## Ca5Mn4O9 [Cm, No. 8]
HSE06 results
max. abs. magnetic moment per Mn atom (within atomic spheres): 4.32 μ_B

## Rb2Rh(IO3)6 [R-3, No. 148]
HSE06 results
max. abs. magnetic moment per Rh atom (within atomic spheres): 0.59 μ_B

## NaLi3MnH6 [R-3m]
HSE06 results
max. abs. magnetic moment per Mn atom (within atomic spheres): 0.76 μ_B

## AgMn7O12 [Im-3, No. 204]
HSE06 results
max. abs. magnetic moment per Mn atom (within atomic spheres): 3.40 μ_B